{"compound": "ScGaAl2S6", "space_group": "C2/c", "method": "r²SCAN", "Sc RMS displacement per axis at 0 K [angstrom]": 0.049, "Ga RMS displacement per axis at 0 K [angstrom]": 0.053, "Al RMS displacement per axis at 0 K [angstrom]": 0.052, "S RMS displacement per axis at 0 K [angstrom]": 0.054}
{"compound": "gamma′-GaSe", "space_group": "R-3m, rhombohedral", "method": "HSE06+SOC", "ratio of a-axis electrical conductivity to relaxation time at 900 K without doping [×10¹⁸ per Ω m s]": 0.00011, "undoped conductivity σ along lattice vector c divided by scattering time τ at 900 K [×10¹⁸ per Ω m s]": 0.00018}